First-principles data

formula; space group; theory; result
C14H8Cu2N14; P2_1/c, monoclinic; r2SCAN+rVV10; "number of electrons in occupied 1s states per H atom 0.6; centroid of the occupied H 1s PDOS (E_VBM = 0) -5.25 eV"
Ag2MgP2S6; C2/c; r2SCAN+rVV10 shifted to the HSE06 gap; "refractive index at 589 nm normal to the ab plane 2.32; refractive index nb at 589 nm 2.67; refractive index na at 589 nm 2.68"
C16H17NO4; P2_1, monoclinic; r2SCAN+rVV10; "average Bader charge of C 0.26 e; average Bader charge of H 0.12 e; average Bader charge of O -1.20 e; average Bader charge of N -1.29 e"
RuAsSe; P2_1/c, monoclinic; hybrid DFT (HSE06); calculated band gap 1.23 eV
RbPdH; Cmcm; DFT (r2SCAN); CBM effective mass 0.58 mₑ
LiBiCdF6; P-31c, trigonal; DFT (r2SCAN); "minimum lithium–fluorine bond distance d_min 2.04 Å; minimum cadmium–fluorine bond distance d_min 2.22 Å; minimum bismuth–fluorine bond distance d_min 2.28 Å"
ThMgSn; I4/mmm, tetragonal; DFT (r2SCAN); cell volume per atom 27.2 Å³/atom
MnRhGe; P6_3/mmc, hexagonal; DFT (r2SCAN); "plasma frequency ωp 5.98 eV; rms band velocity at the Fermi level 6.92 ×10⁵ m/s; product of resistivity and mean free path 9.84 ×10⁻¹⁶ Ω m²; min. plasma freq. 5.79 eV; maximum plasma energy ħω_p 6.34 eV; ρλ along the most favorable axis 8.22 ×10⁻¹⁶ Ω m²"